Calculated properties

hafnium germanate (HfGeO₄) (space group P4̄m2) (on the lattice of HfTiO4) was studied in DFT-PBEsol (remark: doubtful), where its orientationally averaged electronic relative permittivity εr,∞ equals 6.237 and its n_avg (long-wavelength limit, mean over directions) equals 2.498. Within DFT-PBEsol, Cd3ZnS4 (space group P-43m) (+1% biaxial strain in the (001) plane, other dimensions held) (remark: doubtful) is found to have an orientationally averaged electronic relative permittivity εr,∞ of 6.396.